## V6AlGe (Pm-3), As replacing Ge (As_Ge), 1 out of 4
r2SCAN+rVV10 results
ΔE_sub: -0.59 eV